Computed values

## CrF6In in R-3, rhombohedral
r2SCAN+U shifted to the HSE06 gap results
refractive index at 589 nm (across c): 1.53
refractive index at 589 nm (along c): 1.54

## iridarsenite (IrAs2) in P21/c
r2SCAN shifted to the HSE06 gap results
refractive index at 589 nm (at 18° from c): 4.78
refractive index at 589 nm (along b): 5.24
refractive index at 589 nm (at 41° from a): 5.05

## TlCoMnCl6 in P1
r2SCAN+U+rVV10 shifted to the HSE06 gap results
refractive index at 589 nm (at 30° from c): 1.76
refractive index at 589 nm (at 12° from b): 2.06
refractive index at 589 nm (at 34° from a): 2.22

## Ba2Cu2La2O11Ti2 in P4/mmm, tetragonal
r2SCAN shifted to the HSE06 gap results
refractive index at 589 nm (across c): 2.47
refractive index at 589 nm (along c): 2.17